Simulation summary

orthorhombic Ge$_2$NCl (space group No. 31)
functional: PBE
mean electron effective mass: 0.44 electron masses